Calculated properties

crystal; space group; functional; result
Sr4Y3Sc5O16; #6; HSE12s; "hole eff. mass (directional harmonic avg.) 2.030 m0; enthalpy of mixing ΔH_mix from the Pnma end members SrY2O4 and SrSc2O4 19.52 meV atom⁻¹"
MgZn2C3N6; C2/m; r2SCAN; "average bond length from Mg to its 6 closest atoms 2.182 Å; average bond length from Zn to its 6 closest atoms 2.180 Å"